First-principles data

Task: estimate the r²SCAN result for an O atom (neighbours Ga at 1.83 Å (which has 4 O), Zn at 1.89 Å (4 O), Zn at 1.95 Å (4 O)) in amorphous In-Ga-Zn oxide (In:Ga:Zn = 1:1:2) (defect-free, quenched sample 1) (remark: not checked against measurements; a learned potential made the glass).
Answer: initial-state O 1s binding energy relative to the average for oxygen in the defect-free film -0.24 eV

Q: What does r²SCAN+rVV10 give for wz-AlN:Mg,Ta with 25% Mg and 12.5% Ta as percentages of all cation sites ((0001) epitaxial film, -3% biaxial strain, alloy modeled by one Al₃₀Mg₁₂Ta₆N₄₈ SQS)?
A: The mean Bader net atomic charge on aluminum is 2.50 e, the mean Bader net atomic charge on tantalum is 2.49 e, the mean Bader net atomic charge on magnesium is 1.69 e and the mean Bader net atomic charge on nitrogen is -2.29 e.

Task: estimate the DLPNO-CCSD(T)/CBS//B3LYP-D4 plus ωB97M-V/SMD solvation result for SiH₂(GeH₃)-H + OH⁻ (aqueous Si-H cleavage, SiGe cluster model) (explicit solvation by 3 further H2O, 1 mol dm⁻³ etchant, by an associative mechanism) (remark: this method missed its lab check; in ωB97M-V/SMD it lies below a neighboring minimum, so is no barrier from that side).
Answer: ΔG(TS3, H transfer) vs. separated reactants at 25 °C 58.7 kJ mol⁻¹

Task: estimate the PBEsol result for the band of the Ge-B stretch of BH2 bonded to Ge and Si (mixed with the bend of SiH bonded to B and two Si; one mode per cell) at the reacting site after the step BH3(g) → BH2* + H* (at the two atoms of one dimer (bare Si and bare Ge)) on H/Si(001)-(2×1) (fully covered apart from the reacting sites) (cell area 2.4 nm²) (remark: not checked against measurements; the product may have lower forms; rough, from few k-points).
Answer: infrared band strength per cell, summed over the two in-plane axes 71 km/mol

Task: estimate the LDA result for polar Pca2₁ orthorhombic HfO₂ ((011) film, -3% biaxial strain, homogeneous switching via the tetragonal phase) (remark: the same calculation in r2SCAN+rVV10 missed its lab check; real films switch at far lower fields).
Answer: intrinsic coercive field for forward switching, from the steepest slope of the energy path 16.8 MV/cm and intrinsic coercive field from the maximum slope of the switching path, backward 16.8 MV/cm

Q: What does r²SCAN+rVV10 give for bis(cyclopentadienyl)ruthenium adsorbed on amorphous TiO2 with 4.1 OH per nm² (1.46 nm² cell) (remark: one patch of a glass that a learned potential made)?
A: The minimum Ru(molecule)–H(surface) distance is 2.48 Å and the q_Bader of the adsorbed molecule is 0.09 e.

Task: estimate the r²SCAN result for wz-AlN:Mg,V with 8.33% Mg and 4.17% V as percentages of all cation sites (zero stress, one Al₄₂Mg₄V₂N₄₈ special quasirandom structure (SQS), single-domain) (remark: not checked against measurements).
Answer: elastic modulus C11 374 GPa, elastic modulus C12 134 GPa, elastic modulus C13 108 GPa, elastic modulus C33 338 GPa and elastic modulus C44 113 GPa

Q: What does r²SCAN-D4//ωB97X-D3(BJ) give for the dissociative attachment process e + ZrCl₂I → Cl⁻ + ZrClI in the gas phase (remark: not checked against measurements)?
A: The thermodynamic energy threshold E_thr at 0 K is 1.69 eV.